Calculations on the reaction Hf* + 4 F* + 3 SiI4(g) → Hf vacancy + HfFI3(g) + 3 SiFI3(g) at a top Hf atom (originally bonded to 6 F) on amorphous form of HfF4 (1.39 nm² cell) with rev-vdW-DF2//r2SCAN+rVV10 (remark: r2SCAN+rVV10 missed its lab check on which materials etch; one site of one small amorphous model) yield a ΔE_rxn per atom removed (overall reaction) of 1.81 eV.